Calculated properties

Ta3VMo2 in P4/mmm by r2SCAN meta-GGA → Ta 5d PDOS per atom integrated over occupied states 3.9, DOS-weighted average of E − EF over occupied Ta 5d states -2.07 eV, V 3d PDOS per atom integrated over occupied states 3.8, DOS-weighted average of E − EF over occupied V 3d states -1.57 eV, Mo 4d PDOS per atom integrated over occupied states 5.4, DOS-weighted average of E − EF over occupied Mo 4d states -2.03 eV
Li3CrO4Cl in P4/nmm by r2SCAN meta-GGA → density-of-states mass of conduction electrons 6.8 m0, NC (300 K) 4.4e+20 cm⁻³, energy difference between the first and second conduction bands 0.07 eV, hole effective mass mp* 4.7 m0, hole density-of-states effective mass 8.1 m0, hole effective density of states (Nv) at 300 K 5.8e+20 cm⁻³
Y2MgIr4Ga3 in P-4m2 by r2SCAN meta-GGA → Im ε_inter at ħω = 3 eV 17, Im ε_inter at ħω = 5 eV 6.6
YGa2Al in P4/mmm by r2SCAN meta-GGA → average QTAIM charge of Y 1.41 e, average QTAIM charge of Ga -0.72 e, average QTAIM charge of Al 0.04 e
potassium germanium tribromide in Pna2_1 by r²SCAN+rVV10 → electric field gradient Vzz at K -0.46 ×10²¹ V/m², ηQ(K) 0.65, magnitude of CQ(K) 0.665 MHz, maximum potassium nuclear quadrupole resonance (NQR) frequency 0.356 MHz, electric field gradient Vzz at Ge -3.77 ×10²¹ V/m², ηQ(Ge) 0.34
filled skutterudite SrRu4As12 by r2SCAN meta-GGA → unscreened Drude plasma frequency ħω_p 1.61 eV, lowest plasmon energy 18.80 eV, solar absorptance of an opaque sample 57 %, visible light transmittance of a 10 nm film 26 %, ⟨ε2^inter⟩ (800–2500 nm) 15
Ag2BiAsTe4 in P2/m by r²SCAN+rVV10 → electronic density of states at the Fermi level N(EF) 0.18 per eV per atom
Mg2AgAu3 in P4/mmm by r2SCAN meta-GGA → elastic stiffness C11 110 GPa, elastic stiffness C12 95.5 GPa, elastic stiffness C13 98.8 GPa, elastic stiffness C33 111 GPa, elastic stiffness C44 56.5 GPa, elastic stiffness C66 58.2 GPa